Calculated properties

(0001)-oriented β-Si₃N₄ covered by NH₂ and NH species at respective areal densities of 6.0 and 6.0 per nm², etch step (*N)2(*NH)SiF + HF(g) + H2O(g) → (*N)2SiF2···*NH2 + H2O(g) (HF adding across the Si-N back bond (to *NH), with H2O as the proton's relay; biaxially strained by +4%), supercell cross-section 1.62 nm² by r2SCAN+rVV10 (remark: this method missed its lab check on barriers; the saddle covers only part of the step) => Ea (from the adsorbed state) 1.33 eV, ΔE_overall (maximum of later-state minus earlier-state energy, incl. desorption) 1.37 eV
a-InZnO (In:Zn = 1:1), O atom (bonded to 3 In and 1 Zn at 2.00 to 2.26 Å), defect-free, melt-quenched sample 5 by DFT (r2SCAN) (remark: such values missed their lab check; a learned potential made the glass) => ¹⁷O quadrupole coupling constant (C_Q) -2.04 MHz, quadrupolar asymmetry 0.54
gaseous Cu(hfac)2⁺, triplet, cation of: bis(hexafluoroacetylacetonato)copper by ωB97X-D3(BJ) (remark: a ground state's spin is unsure) => zero-point energy correction 3.678 eV
monoclinic HfO₂, Sn–Li complex (Sn_Hf–Liᵢ), charge 0, spin 1/2, about C1 symmetry, nucleus: Sn with 6 O at 2.05 to 2.45 Å and 1 Li at 2.40 Å, part of the defect and with the most spin by PBEsol on HSE06 geometries (remark: this charge is never the stable one; the isotropic part lacks core polarization) => isotropic ¹¹⁹Sn hyperfine coupling constant A_iso -21926 MHz, ¹¹⁹Sn dipolar hyperfine coupling T (A∥ = a_iso + 2T) -83.1 MHz
SiCl₂CH₃(ads) → SiClCH₃(ads) + Cl(ads) on Si-terminated Mo₅Si₃(110) by optB88-vdW//rev-vdW-DF2 (remark: not checked against measurements) => reaction energy for separately adsorbed reactants and products -0.75 eV
the reaction CH3CH2CH2N(CH3)CH3* → CH3CHCH2N(CH3)CH3* + H* on Ni/Si-terminated NiSi(010) (axes b < a < c) by r2SCAN+rVV10//rev-vdW-DF2 (remark: the same calculation in rev-vdW-DF2 missed its lab check) => activation energy from the adsorbed reactant 0.95 eV, apparent activation energy relative to the gas-phase reactant -0.57 eV
gaseous PtCl2, name: platinum dichloride by G0W0@ωB97X-D3(BJ)//ωB97X-D3(BJ) (remark: not checked against measurements) => EB of occupied level 13 (numbered from the HOMO, degenerate levels grouped) 25.2 eV, EB of occupied level 14 (numbered from the HOMO, degenerate levels grouped) 25.9 eV
Si(111) with singly terminated top-layer atoms (7.8 per nm² carrying F instead of Cl, any others keeping Cl), recoil ejection of F from the surface, topmost F, bonded to 1 surface Si atom, initial velocity along the outward normal, 1.15 nm² supercell, T = 0 K by DFT (r2SCAN) (remark: this method missed its lab check on differences between elements' cohesive energies) => frozen-geometry removal energy E_rem of neutral F 5.72 eV
monoclinic P21/c Hf₀.₂₅Zr₀.₇₅O₂ doped with 3.12% Ti on the cation sites, unstressed, disorder represented by a single Zr₂₄Hf₇TiO₆₄ quasirandom cell by hybrid DFT (HSE06) (remark: not checked against measurements) => shortest pseudocubic lattice parameter 5.135 Å, pseudocubic lattice parameter bpc, with apc ≤ bpc ≤ cpc 5.181 Å, long-axis lattice parameter of the pseudocubic cell 5.314 Å
NH₂NH adsorbed on Ru(10-15) precovered with 2.4 Me-amd per nm², 1.69 nm² cell, Me-amd: N,N'-dimethylacetamidinate by optB88-vdW//rev-vdW-DF2 (remark: the same calculation in rev-vdW-DF2 missed its lab check on clean surfaces) => reaction energy of formation from gaseous NH₃ and gaseous H₂ 0.86 eV
La₂Si₂O₇ glass, reaction Si-O + HBr → Si-Br + H-O of one molecule with one Si-O bond, bond with min. ETS among those tested by r2SCAN on r2SCAN+rVV10 geometries (remark: barely checked against measurements; a learned potential made the glass; probably about 0.2 eV too low, to judge by coupled cluster on molecules; the search is unsure in glasses with a metal; the molecule may have easier ways to react; counts from a state in which the molecule or bond has already parted; the molecule is no longer intact at the start) => activation barrier ΔE‡ referenced to the molecule's most stable precursor state at the bond 0.45 eV
4H-SiC (space group P63mc), As on Si's site next to Cl on C's site, 4H polytype, charge +1, spin 1/2, on the hexagonal site of C and the hexagonal site of Si, about Cs symmetry, nucleus: As with 3 C at 1.91 Å and 3 Si at 2.51 Å, part of the defect, 4.23 Å from the atom with the most spin by hybrid DFT (HSE06) (remark: rough, as it's sensitive to the k-mesh; the isotropic part lacks core polarization; in a test radical the isotropic part was over 25% off the all-electron value) => ⁷⁵As hyperfine principal component A1 (ordered by increasing magnitude) 8.05 MHz, ⁷⁵As principal hyperfine coupling constant of intermediate magnitude 8.10 MHz, ⁷⁵As principal hyperfine coupling constant of largest magnitude 8.43 MHz
bare Rh(111), ordered monolayer of the carboxylic acid C7HF5O2 (R-COOH → RCOO* + ½ H2, R = pentafluorophenyl), 4.02 molecules per nm², 2 per cell by optB88-vdW on rev-vdW-DF2 geometries (remark: this kind of calculation missed its lab check; such changes were mostly too negative; noisy by about 0.05 eV) => coating-induced work function change 0.17 eV
amorphous indium gallium zinc oxide with an atomic ratio of In:Ga:Zn = 1:1:4, metal with a share of the trapped electrons at interstitial H (charge -1; with two electrons trapped on metals) by r2SCAN ΔSCF (remark: not checked against measurements; a learned potential made the glass; some sites may ionize in a larger cell; some sites aren't minima in HSE06; some sites include a lasting rearrangement of the glass; most sites are probably less stable than at charge +1) => 1σ spread of the In 3d core-level binding-energy shift over 26 sites where that atom is In 0.24 eV
monoclinic ZrO₂, Ti–F complex (Ti_Zr–Fᵢ), charge state -1 by DFT (r2SCAN) (remark: such values missed their lab check) => initial-state O 1s core-level binding energy shift relative to the pristine crystal for an atom 4.7 Å from the defect center -0.24 eV
P vacancy near the HfO₂/In-terminated InP(001) interface, 2.0 Å into the InP from interface 2, the lower cation-terminated (001) face of InP against HfO2, at a site bonded to 4 In, Fermi level at the VBM of InP, against black P by DFT (r2SCAN) (remark: one site in one model; includes a wider rearrangement of the stack; not converged with the cell's size; not checked against measurements) => E_f (q = -4) 8.30 eV